Computed values

TaRu2 in I4/mmm, (110)-oriented surface; r²SCAN; E_vac − EF: 4.54 eV
SrIr2GaSi in P4/nmm, (112)-oriented surface; r²SCAN; E_vac − EF: 3.72 eV
Fe4Pd5 in I4/mmm, (100)-oriented surface; r²SCAN; E_vac − EF: 4.44 eV
hafnium in P6/mmm, (30-31)-oriented surface; r²SCAN; E_vac − EF: 3.37 eV [expt.: Hf (P63/mmc): work function 3.9 eV (commercially pure, 0.2-3% Zr)]
Ho5S7 in C2/m, (31-1)-oriented surface; r²SCAN; E_vac − EF: 2.87 eV
Co2VAl in Fm-3m, (211)-oriented surface; r²SCAN; E_vac − EF: 4.12 eV
YRu3B2 in P6/mmm, (11-21)-oriented surface; GGA-PBEsol; E_vac − EF: 4.21 eV
A15 trimolybdenum silicide, (210)-oriented surface; r²SCAN; E_vac − EF: 4.43 eV
MnNiAl2 in P4/mmm, (103) surface; r²SCAN; E_vac − EF: 4.41 eV
Y4SiTe3 in Cmmm, (201)-oriented surface; r²SCAN; E_vac − EF: 3.13 eV
BaTaSe3 in P63/mmc, (10-10) surface; r²SCAN; E_vac − EF: 3.20 eV
La3YO in Pm-3m, (111)-oriented surface; r²SCAN+rVV10; E_vac − EF: 3.38 eV
Ru2Si in Pnma, (210)-oriented surface; r²SCAN+rVV10; E_vac − EF: 4.95 eV
Zr6N in P-31m, (21-31) surface; r²SCAN; E_vac − EF: 3.55 eV
W2Si in I4/mcm, (211)-oriented surface; r²SCAN+rVV10; E_vac − EF: 4.68 eV
Y8ZrN6 in R-3, (2-1-16)-oriented surface; r²SCAN; E_vac − EF: 2.48 eV